Calculated properties

scandium nickel germanide (Sc2Ni2Ge3) in Cmcm, biaxially strained by -1% in the (001) plane
functional: DFT (PBEsol)
calculated energy band gap: 0.00 eV

strontium magnesium telluride (SrMg2Te3) in P-3m1
functional: WC
calculated energy band gap: 1.11 eV

SnGePb4 in Cm, P = 2 GPa
functional: r²SCAN+D3(BJ)
calculated energy band gap: 0.00 eV

indium manganese iodide (InMnI3) in C2/m
functional: HSE06 hybrid DFT
calculated energy band gap: 3.00 eV

ZnCdSn4O6 in Pm, at 5 GPa
functional: HSE06 hybrid DFT
calculated energy band gap: 1.23 eV

L12 FePd3 in Pm-3m, no spin
functional: MS1
calculated energy band gap: 0.00 eV
experimental value: FePd3 (Pm-3m): band gap 0 eV (a metal, no gap)

C6H8N10O10 in P-1
functional: HSE06+D3
calculated energy band gap: 3.56 eV

C5H12S4 in I-4
functional: HSE06 hybrid DFT
calculated energy band gap: 5.58 eV